compound & space group & case & functional & remark & electron effective mass [mₑ] \\
\hline
La3Ti2N3O4 & I-4m2 & +2% uniaxial strain along [110], other dimensions held & DFT-PBE & - & 0.49 \\
BaCaTi$_2$O$_6$ & P4/mmm & at a pressure of 4 GPa & GLLB-SC & - & 0.74 \\
Be3MgO4 & I-42m & - & r2SCAN+rVV10 & - & 0.48 \\
bismuthyl bromide & Pnma & ε$_{biax}$ = +2.25% in the (001) plane & DFT-r2SCAN & - & 0.62 \\
ordered Cd$_{0.75}$Zn$_{0.25}$Se & P3m1 & (0001) in-plane biaxial strain of -2.25%, no out-of-plane cell relaxation & PBE+D3(BJ) & - & 0.08 \\
Cd3Ga2SnO8 & Cm & +2.4% biaxial strain in the (001) plane, other dimensions held & PBE+D3(BJ) & - & 0.14 \\
ordered Hf$_{0.25}$Ti$_{0.75}$O$_2$ & C222 & at a pressure of 16 GPa & DFT-PBEsol & - & 0.55 \\
molybdic oxide & - & 2D form, strained +1.5% along both in-plane axes & DFT-PBEsol & - & 0.77 \\
Cd$_2$In$_2$O$_5$ & P-3m1 & - & RPBE+D3 & - & 0.17 \\
Cs$_3$AlO$_3$ & P2$_1$/c & [100]–[010] shear strain: +1.5% & DFT-PBEsol & - & 0.41 \\
Ge$_8$SSe$_4$Te$_3$ & Pm & +1.5% uniaxial strain parallel to [010] & DFT (LDA) & doubtful & 0.26 \\
Sn$_2$CdZnO$_4$ & Pm & - & DFT-PBE & - & 0.52 \\
chalcopyrite CuBS$_2$ & - & ε$_{biax}$ = +2.4% in the (001) plane & DFT-PBEsol & - & 0.43 \\
zirconium nitride bromide & Pmmn & using the ZrNI cell parameters & rVV10 & - & 0.47 \\
ScGaO3 & R32 & - & GLLB-SC & - & 0.45 \\
TaNSe & C2/m & - & DFT-PBEsol & doubtful: the gap is so narrow that the bands may be inverted & 0.61 \\